Within r2SCAN meta-GGA, an O atom (bonded to 2 In and 1 Zn; 3.92 Å from the defect) at interstitial H (charge -1; as a hydroxyl; nearest metals Ga at 2.3 Å, Ga at 2.3 Å, Zn at 2.4 Å, Zn at 2.5 Å and In at 3.2 Å) in amorphous InGaZnO4 (cooled at 270 K/ps) (remark: not checked against measurements; a learned potential made the glass; metals trap two of the electrons, and in HSE06 such forms are almost never as stable as charge +1; includes a lasting rearrangement of the glass; without the cell's charged background, about 0.2 eV higher per unit of positive charge; with the core hole its sign may differ) is found to have an initial-state O 1s core-level shift (CLS) from the mean O binding energy in the defect-free film of -0.74 eV and an initial-state contribution to the O 1s binding energy shift, referenced to the same atom with no defect present of -0.07 eV.